Calculated properties

When P substituting for Ni at the (101) twin boundary in MnP-type NiSi (substituting on the most open Ni site, one solute atom per 1.01 nm²) is calculated with DFT (r2SCAN) (remark: not checked against measurements; the solute relaxes over 1 Å off that site), the energy of the segregated solute minus that of the solute on a substitutional site in bulk NiSi is -1.97 eV.